| Compound | Case | Functional | Remark | Anharmonicity-corrected wavenumber (Morse model) [cm^-1] |
|---|---|---|---|---|
| zinc-blende ZnS(110), with one H2S for each top Zn, a third of them split into SH and H | band of the S-H stretch of weakly hydrogen-bonded SH2 bonded to Zn (the highest in wavenumber of 3 such; one mode per cell) at the reacting site before the step S-H* + SiMe3(NMe2) → S-SiMe3* + HNMe2, 1.2 nm² cell | r²SCAN+rVV10 | rough for a hydrogen-bonded group | 2300 |